Calculated properties

compound	theory	remark	result
gas-phase reaction [AlHMe2]2 → 2 AlHMe2	ωB97M(2)//PBE0-D3(BJ)	not checked against measurements	Δ_dissH(298 K) 141.6 kJ/mol
gas-phase reaction [B(tBu)3]2 → 2 B(tBu)3	ωB97M(2)//PBE0-D3(BJ)	not checked against measurements; the dimer is a loose pair	Δ_dissH(298 K) 16.7 kJ/mol
gas-phase reaction [InHCl2]2 → 2 InHCl2	PBE0-D3(BJ)	not checked against measurements	Δ_dissH(298 K) 124.3 kJ/mol; reaction entropy at a temperature of 298 K and a pressure of 1 bar 170 J/(mol K)
the gas-phase reaction [BMe2Et]2 → 2 BMe2Et	ωB97M-V//PBE0-D3(BJ)	not checked against measurements; the dimer is a loose pair	Δ_dissH(298 K) 11.8 kJ/mol; Gibbs free energy of reaction at 298 K and 1 bar -34 kJ/mol; Gibbs free energy of reaction at 500 K and 1 bar -68 kJ/mol; Gibbs free energy of reaction at 700 K and 1 bar -102 kJ/mol
gas-phase reaction [GaH2(OtBu)]2 → 2 GaH2(OtBu)	ωB97M(2)//PBE0-D3(BJ)	not checked against measurements	Δ_dissH(298 K) 198.7 kJ/mol
gas-phase reaction [WOCl4]2 → 2 WOCl4	ωB97M-V//PBE0-D3(BJ)	not checked against measurements	Δ_dissH(298 K) 43.3 kJ/mol; Gibbs free energy of reaction at 298 K and 1 bar -10 kJ/mol; Gibbs free energy of reaction at 500 K and 1 bar -49 kJ/mol; Gibbs free energy of reaction at 700 K and 1 bar -88 kJ/mol
the gas-phase reaction Al2Cl6 → 2 AlCl3	ωB97M(2)//PBE0-D3(BJ)	-	Δ_dissH(298 K) 127.1 kJ/mol
the gas-phase reaction [Ta(OH)5]2 → 2 Ta(OH)5	CCSD(T)//PBE0-D3(BJ)	not checked against measurements	Δ_dissH(298 K) 159.0 kJ/mol
the gas-phase reaction [ZnH(NH2)]2 → 2 ZnH(NH2)	PBE0-D3(BJ)	not checked against measurements	Δ_dissH(298 K) 134.1 kJ/mol; reaction entropy at a temperature of 298 K and a pressure of 1 bar 171 J/(mol K)
gas-phase reaction W2Cl10 → 2 WCl5	RPBE//PBE0-D3(BJ)	not checked against measurements; spin-orbit coupling is treated only roughly; a ground state's spin is unsure	enthalpy change of dissociation at 298 K -17.1 kJ/mol
gas-phase reaction [HfF4]2 → 2 HfF4	ωB97M-V//PBE0-D3(BJ)	not checked against measurements	Δ_dissH(298 K) 100.7 kJ/mol; Gibbs free energy of reaction at 298 K and 1 bar 56 kJ/mol; Gibbs free energy of reaction at 500 K and 1 bar 23 kJ/mol; Gibbs free energy of reaction at 700 K and 1 bar -11 kJ/mol
gas-phase reaction [ZnMe(OH)]2 → 2 ZnMe(OH)	CCSD(T)//PBE0-D3(BJ)	not checked against measurements	Δ_dissH(298 K) 152.6 kJ/mol